Computed values

Task: estimate the r2SCANh result for triclinic Cu2TlAlOSe3 in P1.
Answer: calculated E_g^dir 0.461 eV